Formula	System	Method	Average effective coordination number of O	Average bond length of O [Å]
nonpolar orthorhombic Pbcn polymorph of HfO2 at cation fractions of 6.25% Sr and 6.25% W	unstressed, disorder represented by a single Hf28Sr2W2O64 quasirandom cell	r2SCAN+rVV10	2.7	2.066
germanium-doped tetragonal-phase Hf0.75Zr0.25O2 (P42/nmc), doping level 3.12% of cation sites	unstressed, disorder represented by a single Hf23Zr8GeO64 quasirandom cell	r2SCAN+rVV10	3.2	2.118
Si+Sn co-substituted ZrO2 with the tetragonal P42/nmc structure (cation-site fractions: 3.12% Si, 3.12% Sn)	unstressed, disorder represented by a single Zr30SiSnO64 quasirandom cell	r2SCAN+rVV10	3.1	2.112